Task: estimate the DFT-PBE result for neutral v_Re in VReB4 [No. 187] (24-atom supercell, elemental reference states) (remark: doubtful: it includes the strain energy of another functional's geometry).
Answer: formation energy E_f 6.3 eV

Q: What does DFT-PBEsol give for a neutral O vacancy (site 4 of 4) in MgZn3O4 [Pm] (32-atom cell)?
A: The average outward movement of the atoms coordinating the defect site is -0.147 angstrom and the largest host-atom relaxation distance is 0.257 angstrom.

Experimentally, KSn4P3O12 (R3c) has a = 9.712, c = 24.363 Å (X-ray diffraction) and a density of 3.999 g/cm³ (X-ray density, X-ray diffraction).
Q: What does DFT (r2SCAN) give for KSn4P3O12 [No. 161]?
A: The lattice constant a is 9.796 angstrom, the lattice parameter c is 24.53 angstrom, the density is 3.904 g cm⁻³, the average distance from each atom to its closest neighbor is 1.716 angstrom and the average distance from K to its 12 nearest neighbors is 2.915 angstrom.

Q: What does DFT-PBEsol give for Ga substituting for Mg in alpha-MgH2 [P42/mnm] (1 in 16) (remark: doubtful)?
A: The M_tot per cell is 0.097 μB and the highest spin magnetic moment among all atomic sites is 0.024 μB.

Task: estimate the DFT-PBEsol result for TiTaAl4(010) [No. 38] (film 7.8 angstroms in thickness).
Answer: surface energy σ 2.0 J m⁻²

Q: What does PET-OMat-S+D3(BJ) (machine-learned potential) give for In4NP2As(11-20) [No. 160] (film 6.1 angstroms in thickness)?
A: The surface energy σ is 0.7 J m⁻².

Q: What does SevenNet-0 (machine-learned potential) give for a neutral Ag vacancy (next to 4 Ag and 8 Au) in Ag3Au5 [I4/mmm] (32-atom cell, Au-rich)?
A: The formation energy E_f is 0.3 eV.

Task: estimate the MACE-MPA-0 (machine-learned potential) result for LaPd2Zn [No. 194] (remark: without LO-TO splitting).
Answer: ω_max(Γ) 165 cm-1